first transition state in the aqueous cleavage of the Si-O bond of Si(C(CH3)3)(OH)2-OSiH3 (a cluster model of a low-k film or a silane's monolayer) by HF with H3O⁺, 3 further explicit waters, etchant at 1 mol/L, its parts already together, associative path; at this point: Si-F forms and 3 H transfers by B3LYP-D4/C-PCM => Si–O distance to the leaving group 1.619 Å, magnitude of the unstable-mode frequency 250 cm-1, bond-forming Si–F distance 2.278 Å, ∠(forming bond, bond to LG) 83 °
h-boron nitride, substitutional Mg impurity at the B site adjacent to a B antisite on the N site, at the measured lattice, charge +2, spin 1/2, about Cs symmetry, nucleus: B with 3 N at 1.43 to 1.54 Å, 2.45 Å from the atom with the most spin by HSE06 (remark: in a test radical the isotropic part was over 25% off the all-electron value) => A(¹¹B) principal value (smallest in magnitude) 5.90 MHz, middle ¹¹B hyperfine tensor eigenvalue (ordered by magnitude) 8.45 MHz, largest-magnitude principal value of the ¹¹B hyperfine tensor 10.5 MHz, core spin-polarisation contribution to the ¹¹B Fermi contact term -1.06 MHz
CuAu-I ordered As2GaIn, substitutional Os impurity at the Ga site, ordered alloy, lowest-energy configuration for each charge state by HSE06 (remark: not checked against measurements) => lowest eigenvalue of the elastic dipole tensor in charge state +1, with the Fermi level at the VBM (positive for lattice expansion) -2.5 eV, middle principal elastic dipole moment at charge +1, Fermi level at VBM (sign convention: positive expands the crystal) -0.2 eV, largest principal elastic dipole component, q = +1, Fermi level referenced to and set at the VBM (positive sign for lattice dilation) -0.2 eV
monoclinic hafnium dioxide (#14), substitutional W impurity at the Hf site adjacent to a substitutional Al impurity at the Hf site, charge 0, spin 1/2, about C1 symmetry, nucleus: O with 1 W at 1.93 Å and 2 Hf at 2.16 Å, 1.93 Å from the atom with the most spin by HSE06 (remark: the sign means little, as η is near 1) => CQ(¹⁷O) -2.49 MHz, quadrupolar asymmetry parameter ηQ 0.93
a-InGaZnO4 (low density, 5.24 g/cc), O atom (neighbours In at 2.09 Å (which has 6 O), In at 2.11 Å (3 O), In at 2.12 Å (5 O); 3.29 Å from the defect) at an O vacancy holding one H (charge 0; as H on metal; the missing O was bonded to 1 In and 2 Zn; nearest metals Zn at 1.6 Å, Zn at 2.0 Å, In at 2.1 Å, Zn at 3.8 Å and In at 4.0 Å) by HSE06 on r2SCAN geometries (remark: not checked against measurements; a learned potential made the glass; it may ionize in a larger cell; this form is never the stable one in HSE06) => oxygen-17 isotropic hyperfine coupling (HFC) -97.0 MHz, principal value of A(¹⁷O) with the smallest magnitude -86.0 MHz, ¹⁷O HFC tensor principal value of intermediate magnitude -87.0 MHz, ¹⁷O hyperfine principal value (largest in magnitude) -119 MHz
Al4AsSb3 (#215), Zn interstitial, chemically ordered alloy by HSE06 (remark: a lower state may be missing; spin-orbit coupling matters here, and is left out; this method missed its lab check) => (+/0) defect level above the top of the valence band 0.74 eV, (+/0) defect level below the bottom of the conduction band 0.69 eV
amorphous In-Ga-Zn oxide (In:Ga:Zn = 3:2:1), Ga atom (bonded to 4 O; 3.07 Å from the defect) at an O vacancy holding one H (charge -1; as H on metal; the missing O was bonded to 2 In, 1 Ga and 1 Zn; nearest metals Ga at 2.1 Å, In at 2.1 Å, Zn at 2.5 Å, In at 2.5 Å and In at 3.6 Å) by r²SCAN (remark: such values missed their lab check; a learned potential made the glass; metals trap two of the electrons, and in HSE06 such forms are almost never as stable as charge +1; includes a lasting rearrangement of the glass) => ⁷¹Ga quadrupolar coupling constant C_Q -11.7 MHz, ηQ 0.85
hydroxylated anatase TiO2(001) surface (4.7 terminal OH/nm²), C atom (in C4H10AlO; bonded to 3 H and C; one of 2 alike) of the adsorbed product of the step O-H* + AlMe2(OiPr) → O-AlMe(OiPr)* + CH4, adsorbate coverage of 0.78 per nm² by r2SCAN ΔSCF on r2SCAN+rVV10 geometries (remark: its lab check passed, but had no case like this; the real surface's full reconstruction is left out; the product may have lower forms) => EB(C 1s) (adsorbate-free surface E_vac = 0, calibrated to one experimental line) 289.94 eV
the reaction Al(Cp)* → Al* + (Cp)* on Al-terminated D023-ZrAl3(110) by rev-vdW-DF2 (remark: this method puts whole depositions too far uphill) => ΔE of reaction with adsorbates at infinite separation -0.04 eV
α-cristobalite SiO2(101) surface with 4.9 single silanol groups per nm², band of the torsion of OH bonded to Si (one mode per cell) at the reacting site before the step Hf-O-H* + AlMe3 → Hf-O-AlMe2* + CH4 (earlier: HfCl4 binds at O-H and loses Cl as HCl, then H2O replaces the grafted group's Cl with OH, releasing HCl (three times)), A_cell = 1.6 nm² by r2SCAN+rVV10 (remark: not checked against measurements) => absolute IR intensity A per cell (E-field perpendicular to the surface) 19 km/mol
dissociation of adsorbed SiCl4 into SiCl3* and Cl* on Si-terminated MoSi2(112) (tetragonal phase) bearing 4.0 N(CH3)2 per nm², lateral cell area: 1.24 nm² by harmonic transition-state theory on RPBE//rev-vdW-DF2 (remark: the barrier may be too low, as DFT didn't follow the whole path; may be too fast, as any rise to the separated fragments isn't counted; the reactant is unbound in this method, so this means little) => log10(kf/s⁻¹) at 200 °C 1.3, log10(kf/s⁻¹) at 300 °C 3.4, log10(kf/s⁻¹) at 400 °C 4.9
AlInP2 (#115), substitutional Ru impurity at the Al site, under the most favourable growth conditions for the dopant, Δμ_Ru = -0.72 eV and Δμ_Al = -0.82 eV relative to the elemental phases by r2SCAN with HSE06 band edges (remark: not checked against measurements) => formation energy (charge -3, Fermi level at VBM) 8.82 eV, defect formation energy with EF halfway between the VBM and CBM 2.38 eV
diamond cubic elemental silicon (#227), substitutional Mn atom, charge state +1, 2 unpaired electrons, free-carrier scattering neglected, defect concentration 1 × 10²⁰ cm⁻³ by HSE06 (partly with r2SCAN force constants) + T-matrix and Boltzmann transport (remark: the same calculation in r2SCAN missed its lab check on dopants that give free carriers; leaves out scattering by the defect's spin or reorientation; from a small supercell, whose images affect the defect strongly) => reduction in lattice thermal conductivity at 300 K 56 %, defect contribution to the thermal resistivity at 300 K 7.3 m K/kW
alpha-Al2O3 (R-3c), Ga on Al's site next to Y on Al's site, charge -1, spin 1/2, about C1 symmetry, nucleus: O with 3 Al at 1.82 to 2.01 Å, 2.27 Å from the atom with the most spin by DD-PBE0 on HSE06 geometries (remark: this charge is never the stable one) => Fermi contact hyperfine coupling a_iso of ¹⁷O -80.2 MHz, ¹⁷O dipolar hyperfine coupling T (A∥ = a_iso + 2T) -8.73 MHz, CQ(¹⁷O) 2.24 MHz, Voronoi atomic spin population ρ 0.063 electrons
Ag diffusion along the Σ7 (321)[-111] symmetric tilt grain boundary in fcc Rh by r²SCAN (remark: this method missed its lab check) => substitutional Ag energy relative to the most stable Ag site there 0.00 eV, relative stability of the Ag_Rh–V_Rh pair (energy above the most stable Ag state there) 0.49 eV
rearranged, initially bare monoclinic ZrO2(001) surface at an adsorbed HCl coverage of 11.2 nm⁻², A = 1.07 nm² per surface cell by r2SCAN+rVV10 (remark: a rebuilt layer, which a real surface needn't reach) => Bader charge state (average net charge) of newly added Cl attached to 1 Zr -0.65 e, average Cl-Zr distance for added Cl with 1 bonded Zr neighbors 2.466 Å